Calculated properties

When Li solute in Cu at 550 K is calculated with r2SCAN meta-GGA, the grain boundary segregation free energy is -0.234 eV, the E$_{seg}$,min is -0.238 eV and the misfit volume ΔV is 0.374 Å³.

When Hg solute in Cu at 900 K is calculated with r2SCAN meta-GGA, the grain boundary segregation free energy is -0.485 eV, the E$_{seg}$,min is -0.887 eV and the misfit volume ΔV is 9.76 Å³.